DFT results

Calculations on the (011) surface of CdV4O11 [Cmcm] with r2SCAN yield a surface formation energy of 0.4 J/m². With HSE06, we obtain for Ag₃SbO₄ [No. 31] a calculated electronic band gap of 1.0 eV. Calculations on Pb₂MoO₄ [No. 14] with r2SCAN+U yield a formation energy of -1.6 eV/atom. With r2SCAN, we obtain for Sc₂B₂Se [No. 187] a net magnetic moment μ of 0.0 Bohr magnetons per atom.